Calculated properties

HSE03 gives Lu3GaC (Pm-3m) a cell volume per atom of 21.1 Å³/atom.
PET-OMAD-S (machine-learned potential) predicts that MgGa2Se2Te2 (C2) has a cell volume per atom of 28.1 Å³/atom.
r²SCAN gives MgNiSc2 (P4/mmm) a density of states within about 0.4 eV of the Fermi energy of 0.727 states/eV per atom.
MS1 predicts that NaGaGeO4 (I-4) has an electron band mass of 0.41 mₑ.
GGA-PBEsol gives InGa5Al2Sb8 (R3m) a GH of 28.17 GPa, an aggregate Young's modulus Y (VRH) of 71.24 GPa, an elastic tensor component C11 of 91.80 GPa, an elastic tensor component C12 of 31.86 GPa, an elastic tensor component C13 of 26.75 GPa and an elastic tensor component C33 of 99.51 GPa.
GGA-PBEsol gives BeZn5Se6 (P3m1) a lowest q = 0 optical phonon frequency ν_opt (minus sign if imaginary) of 33.75 cm^-1, a ⟨ε∞⟩ of 7.014, a polarization-averaged long-wavelength refractive index of 2.648 and a ne − no of 0.036.
MS-PBEl predicts that Ti6O (Cmmm) has a formation energy per atom of -0.78 eV per atom.
SOGGA gives hexagonal HfB2 (under uniaxial strain of +1% in the [1-100] direction) a lowest q = 0 optical phonon frequency ν_opt (minus sign if imaginary) of 452.7 cm^-1.
HSE predicts that Ti2Ge3C5 (P3m1) has a calculated bandgap of 1.65 eV.
MACE-MPA-0 (machine-learned potential) gives Hf2PdAl3 (R-3m) a cell volume per atom of 17.2 Å³/atom.
HSE gives SrAlSi (Cmcm) a calculated bandgap of 0.00 eV. Measurements on SrAlSi (phase not stated) find a band gap of 0 eV (a metal, no gap).
vdW-DF3-opt1 gives WPdPt (Cmcm) ((100) plane strained biaxially by +3.6%, remaining dimensions unchanged) a density of states within about 0.2 eV of the Fermi energy of 0.686 states/eV per atom.
PET-OMat-S+D3(BJ) (machine-learned potential) gives HgMg5S3Se3 (P3m1) an elastic tensor component C44 of 12.84 GPa, a VRH Poisson's ratio of 0.371, a longitudinal sound velocity vl (polycrystalline) of 4.456 km/s, a speed of sound (shear waves, polycrystal) of 2.018 km/s and an elastic Debye temperature θD of 232.9 K.
LDA predicts that FeGa2S4 (P-3m1) has a formation energy per atom of -0.73 eV per atom.
PBEsol+DMFT gives CoPtW2P4 (P-3m1) (at the lattice parameters of CoNiW2P4) a maximum PM-phase persistent d-shell moment of 0.081 μB, a largest instantaneous d-shell moment m_inst of 1.289 μB and a m*/m_band of 1.059.
PET-OMat-S (machine-learned potential) gives BeZn2SeTeS (Cm) a GH of 31.08 GPa, an aggregate Young's modulus Y (VRH) of 79.14 GPa, a largest normal-mode wavenumber at the simulation cell's Brillouin-zone center of 517.5 cm^-1, an alloy formation enthalpy from the P3m1 parent compounds BeZn2SeTe2 and BeZn2SeS2 of 17.96 meV atom⁻¹, a VRH Poisson's ratio of 0.273 and a longitudinal sound velocity vl (polycrystalline) of 4.588 km/s.
GGA-PBEsol gives CdZn3Se3Te (P3m1) (under uniaxial strain of +0.75% in the [11-20] direction) a total energy per atom referenced to zero strain of 0.189 meV atom⁻¹ and an axial stress under uniaxial loading (tensile positive) of 0.374 GPa.
MACE-MPA-0 (machine-learned potential) gives Ti2TaB6 (P6/mmm) an elastic tensor component C44 of 298.7 GPa, a VRH Poisson's ratio of 0.148, a longitudinal sound velocity vl (polycrystalline) of 9.285 km/s, a speed of sound (shear waves, polycrystal) of 5.966 km/s and an elastic Debye temperature θD of 943.5 K.
r²SCAN predicts that ZrC2 (P6/mmm) has a calculated bandgap of 0.00 eV.
HISS gives SrCoRuGe2 (I-4m2) a calculated bandgap of 0.00 eV.
r²SCAN+rVV10 predicts that Sn6SiS6O2 (Imm2) has an electron band mass of 0.49 mₑ.
GGA-PBEsol gives TaPt6Al (P4/mmm) an elastic tensor component C33 of 376.3 GPa, an elastic tensor component C44 of 132.6 GPa, a VRH Poisson's ratio of 0.317, a longitudinal sound velocity vl (polycrystalline) of 4.676 km/s, a speed of sound (shear waves, polycrystal) of 2.421 km/s and an elastic Debye temperature θD of 327.1 K.
GGA-PBEsol predicts that HfZr3C2N2 (Pmmm) has a lowest q = 0 optical phonon frequency ν_opt (minus sign if imaginary) of 143.1 cm^-1, an electron-phonon coupling constant λ of 0.434 and a mean free path of electrons at 300 K of 9.544 nm.
GFN1-xTB (tight binding) predicts that AlB3N4 (P-4m2) (+1.5% uniaxial strain along [110]) has a total energy per atom referenced to zero strain of 2.085 meV atom⁻¹ and an axial stress under uniaxial loading (tensile positive) of 6.246 GPa.
r²SCAN predicts that WTi5 (R32) has a density of states within about 0.2 eV of the Fermi energy of 1.229 states/eV per atom.
AM05 predicts that Hf2V3Co (R-3m) (+1% uniaxial strain along [11-20]) has a density of states within about 0.2 eV of the Fermi energy of 0.829 states/eV per atom.
GGA-PBEsol predicts that Cs2AuBr (P4/mmm) has an elastic tensor component C13 of 9.17 GPa, an elastic tensor component C33 of 27.85 GPa, an elastic tensor component C44 of 9.47 GPa, a VRH Poisson's ratio of 0.247, a longitudinal sound velocity vl (polycrystalline) of 2.140 km/s and a speed of sound (shear waves, polycrystal) of 1.240 km/s.
HSE predicts that Ba2N2F (C2/c) ((001) biaxial strain, ε = +2%) has a cell volume per atom of 20.8 Å³/atom.
r²SCAN gives K4AuCl3 (Pm-3m) a formation energy per atom of -1.72 eV per atom.
GGA-PBEsol gives BaS3 (Cmcm) (remark: without LO-TO splitting) an ω_max(Γ) of 486 cm^-1.
GGA-PBEsol gives LiScPd2 (P4/mmm) a density of 7.264 g/cc, a mean nearest-neighbour (NN) spacing of 2.723 Å, an average distance d_avg from Sc to the 8 nearest atoms of 2.723 Å and an average distance d_avg from Li to the 8 nearest atoms of 2.723 Å.
GGA-PBEsol predicts that Sc2ZnGeO6 (R3) has an electron band mass of 0.50 mₑ.